DFT results

According to r2SCAN on HSE06 geometries, iridium incorporated on the germanium sublattice (IrGe) in tetragonal germanium dioxide (charge 0, spin 1/2, about D2h symmetry, nucleus: O with 2 Ge at 1.88 Å and 1 Ir at 1.94 Å, 1.94 Å from the atom with the most spin, mean of 2 alike) has an oxygen-17 quadrupole coupling constant (QCC) of 6.66 MHz and a net spin within the atom's Voronoi cell of 0.093 electrons.